compound; case; theory; E_mix (reference: GaS and GaTe sheets of the same type) [meV/atom]
Ga4Te3S; sheet; DFT-r2SCAN; 34.73